DFT results

## antiperovskite Sc3PbB, p-type transport
HSE06+SOC results
Seebeck coefficient α for a doping density of 1e+18/cm³ at 900 K: 30 uV/K
Seebeck coefficient α for a doping density of 1e+19/cm³ at 900 K: 31 uV/K
Seebeck coefficient α for a doping density of 1e+20/cm³ at 900 K: 39 uV/K
Seebeck coefficient α for a doping density of 1e+21/cm³ at 900 K: 79 uV/K

## RbP4N7 in Pnma
r²SCAN results
effective mass of the hole polaron: 5.4 m_0

## Ti3CoIr2 in P4/mmm, no. 123
r²SCAN+SOC results
orbital moment μ_L of Co with magnetisation parallel to [110]: 0.044 μ_B
orbital moment μ_L of Ir with magnetisation parallel to [110]: 0.011 μ_B

## Ti3Nb3Ir2 in R32, no. 155
r²SCAN results
principal EFG component V_zz at the Ir site: -1.15 ×10²¹ V/m²
Ir quadrupolar asymmetry parameter η_Q: 0.00
magnitude of C_Q(Ir): 22.7 MHz
highest Ir NQR frequency: 11.3 MHz

## W2RuIr in Pmma, 193Ir Mössbauer spectrum
r²SCAN results
quadrupole splitting ΔE_Q of Ir: -0.26 mm/s
principal EFG component V_zz at the Ir site: -1.67 ×10²¹ V/m²
Ir quadrupolar asymmetry parameter η_Q: 0.31

## Sc3OsAl3Si2 in P-62m, no. 189, Os-189 Moessbauer spectrometry
r²SCAN results
Os quadrupole interaction eQV_zz: -0.76 mm/s
principal EFG component V_zz at the Os site: -1.07 ×10²¹ V/m²
Os quadrupolar asymmetry parameter η_Q: 0.00

## AuSb5 in C2/m
r²SCAN+rVV10 results
principal EFG component V_zz at the Au site: -16.0 ×10²¹ V/m²
Au quadrupolar asymmetry parameter η_Q: 0.04
magnitude of C_Q(Au): 212 MHz
highest Au NQR frequency: 106 MHz

## TiSnO3 in P21/m, no. 11, Nb on the Ti site
r²SCAN+rVV10 with HSE06 band edges results
ε(+1/0) − E_v: 2.36 eV
E_c − ε(+1/0): 0.73 eV

## tetragonal scheelite BiVO4, Cr on the vanadium site
r²SCAN with HSE06 band edges results
remark: further charges may be stable
E_ZPL (hole capture, initial charge -1): 1.95 eV
Franck-Condon shift d_FC for capture of a hole by a center of charge -1: 0.84 eV
average phonon energy for hole capture in charge state -1: 72 meV
luminescence peak if a centre of charge -1 captures a hole radiatively: 1.10 eV
photoluminescence linewidth at room temperature for recombination of a valence-band hole with the defect in charge state -1: 0.62 eV

## berlinite (AlPO4), at 600 K
r²SCAN results
phonon frequency below which 50% of the heat is carried for a grain size of 100 nm: 85 cm-1
phonon frequency below which 90% of the heat is carried for a grain size of 100 nm: 346 cm-1

## MgCr2S4 in P-3m1, no. 164
r²SCAN+SOC results
orbital moment μ_L of Cr for spins parallel to the c axis: -0.016 μ_B
m_L(Cr) with spins along the a direction: -0.014 μ_B

## SrAuZn in Pnma
r²SCAN results
principal EFG component V_zz at the Au site: 13.0 ×10²¹ V/m²
Au quadrupolar asymmetry parameter η_Q: 0.11

## La3Mg3IrIn2 in P-62m
r²SCAN results
principal EFG component V_zz at the Ir site: -52.2 ×10²¹ V/m²
Ir quadrupolar asymmetry parameter η_Q: 0.00
magnitude of C_Q(Ir): 1029 MHz
highest Ir NQR frequency: 515 MHz

## ZrMnPd14 in P4/mmm, no. 123
r²SCAN+SOC results
magneto-crystalline anisotropy energy density K_MCA: -0.0029 MJ/m³
MAE: -0.0044 meV per magnetic atom

## ScFe6Ge6 in P6/mmm
r²SCAN+SOC results
orbital moment μ_L of Fe for spins parallel to the c axis: 0.056 μ_B
m_L(Fe) with spins along the a direction: 0.056 μ_B

## YFeGa2 in Cmmm, no. 65
r²SCAN+SOC results
m_L(Y) with spins along the a direction: -0.004 μ_B
orbital moment μ_L of Y for spins parallel to the c axis: -0.004 μ_B
orbital moment μ_L of Fe for spins parallel to the c axis: 0.066 μ_B